{"compound": "diamond cubic Si", "space_group": "Fd-3m", "system": "As on Si's site next to interstitial Si, net spin 0 μB at charge +1 and 1 μB at charge 0", "method": "r²SCAN + one-dimensional multiphonon theory with HSE06 coupling", "remark": "it has rearranged away from the named sites; one vibration describes it poorly; such values missed their lab check badly, and real capture can be far faster", "direct multiphonon hole capture cross-section at 300 K, charge state 0 [cm²]": 2.7e-16}